{"compound": "MgHfNi4", "space_group": "F-43m", "system": "neutral Ni-on-Mg antisite, 24-atom cell", "method": "HSEsol", "density of states within about 0.4 eV of the Fermi energy [states/eV per atom]": 0.454}
{"compound": "Hf3Ge2", "space_group": "P4/mbm", "method": "OFR2", "density of states within about 0.4 eV of the Fermi energy [states/eV per atom]": 0.649}
{"compound": "orthorhombic PtPdSi2", "space_group": "Pmc2_1, #26", "system": "Ge-on-Si substitution (Ge_Si) (next to 2 Pd, 4 Pt and 2 Si), 25% Ge doping", "method": "DFT-LDA", "density of states within about 0.4 eV of the Fermi energy [states/eV per atom]": 0.269}
{"compound": "SrCuO2", "space_group": "Cmcm", "method": "BLYP", "density of states within about 0.4 eV of the Fermi energy [states/eV per atom]": 0.163}
{"compound": "NiAu3", "space_group": "I4/mmm", "method": "PBEsol+SOC", "density of states within about 0.4 eV of the Fermi energy [states/eV per atom]": 0.776}
{"compound": "hexagonal Hf2Cr3Si", "space_group": "P6_3/mmc, #194", "method": "rev-vdW-DF2", "density of states within about 0.4 eV of the Fermi energy [states/eV per atom]": 0.928}
{"compound": "Rh4CuAl3", "space_group": "R-3m", "system": "neutral Al vacancy (8-fold site), 32-atom cell", "method": "r2SCAN meta-GGA", "density of states within about 0.4 eV of the Fermi energy [states/eV per atom]": 0.455}
{"compound": "Hf5Se8", "space_group": "C2/m", "method": "DFT (PBEsol)", "density of states within about 0.4 eV of the Fermi energy [states/eV per atom]": 0.381}
{"compound": "monoclinic Ge3SiC", "space_group": "Cm, #8", "system": "Al-on-Si substitution (Al_Si) (next to 1 C), 25% Al doping", "method": "AM05", "density of states within about 0.4 eV of the Fermi energy [states/eV per atom]": 0.101}
{"compound": "tetragonal Ag9Zn2Al", "space_group": "P4/mmm, #123", "system": "neutral Zn-on-Ag antisite defect (Zn_Ag) (site 2 of 4), 24 atoms/cell", "method": "optB88-vdW", "density of states within about 0.4 eV of the Fermi energy [states/eV per atom]": 0.311}
{"compound": "beta-Cr2N", "space_group": "P-31m", "system": "W substituting for Cr, 1 in 18", "method": "r2SCAN meta-GGA", "density of states within about 0.4 eV of the Fermi energy [states/eV per atom]": 1.002}
{"compound": "monoclinic CaNi4Ga8", "space_group": "C2/m, #12", "system": "Pt-on-Ni substitution (Pt_Ni), 1 of 8 replaced", "method": "DFT-LDA", "density of states within about 0.4 eV of the Fermi energy [states/eV per atom]": 0.365}
{"compound": "trigonal BaSi2", "space_group": "P-3m1", "system": "Sc substituting for Ba, 11.1% Sc", "method": "N12", "density of states within about 0.4 eV of the Fermi energy [states/eV per atom]": 0.403}
{"compound": "orthorhombic Ta2AlC", "space_group": "Cmcm, #63", "method": "r2SCAN+D3(BJ)-ATM+SOC", "density of states within about 0.4 eV of the Fermi energy [states/eV per atom]": 0.316}
{"compound": "rhombohedral Hf2ZrTi5N8", "space_group": "R3m, #160", "system": "W-on-Ti substitution (W_Ti) (site 5 of 5), 20% W doping", "method": "r2SCAN+SOC", "density of states within about 0.4 eV of the Fermi energy [states/eV per atom]": 0.396}
{"compound": "rhombohedral IrNiGe2Si2", "space_group": "R-3m, #166", "system": "As-on-Ge substitution (As_Ge), 1 of 8 replaced", "method": "DFT (PBEsol)", "density of states within about 0.4 eV of the Fermi energy [states/eV per atom]": 0.309}
{"compound": "triclinic MgHfZn11", "space_group": "P-1, #2", "method": "HSE06 hybrid DFT", "density of states within about 0.4 eV of the Fermi energy [states/eV per atom]": 0.196}
{"compound": "tetragonal Sc3Rh2Pt", "space_group": "P4/mmm, #123", "system": "Ti-on-Sc substitution (Ti_Sc) (next to 4 Pt and 4 Rh), 16.7% Ti doping", "method": "r2SCAN meta-GGA", "density of states within about 0.4 eV of the Fermi energy [states/eV per atom]": 0.674}
{"compound": "Heusler MnCo2Sn", "system": "W-on-Mn substitution (W_Mn), 1 of 8 replaced", "method": "r2SCAN meta-GGA", "density of states within about 0.4 eV of the Fermi energy [states/eV per atom]": 0.367, "spin polarization near the Fermi level [%]": 35.99, "net spin magnetisation per cell [μB]": 39.17, "largest local magnetic moment (spin contribution) [μB]": 3.558}
{"compound": "monoclinic La3IrPt2", "space_group": "C2/m, #12", "method": "HSE12s", "density of states within about 0.4 eV of the Fermi energy [states/eV per atom]": 0.502}
{"compound": "tetragonal SrAu2Zn2", "space_group": "I4/mmm, #139", "system": "Cd-on-Zn substitution (Cd_Zn), 10% Cd doping", "method": "DFT (PBEsol)", "density of states within about 0.4 eV of the Fermi energy [states/eV per atom]": 0.407}
{"compound": "La4PSeS2", "space_group": "I-4m2", "method": "DFT-LDA", "density of states within about 0.4 eV of the Fermi energy [states/eV per atom]": 0.428}
{"compound": "trigonal HfSnS2Te2", "space_group": "P3m1, #156", "system": "neutral vacant S site (Va_S) (next to 3 Hf), 24 atoms/cell", "method": "rVV10", "density of states within about 0.4 eV of the Fermi energy [states/eV per atom]": 0.551}
{"compound": "monoclinic Ca4Cd3AuZn8", "space_group": "Cm, #8", "method": "DFT (PBEsol)", "density of states within about 0.4 eV of the Fermi energy [states/eV per atom]": 0.526, "enthalpy of mixing ΔH_mix from the Cmcm end members CaAuZn2 and CaCdZn2 [meV atom⁻¹]": 6.971}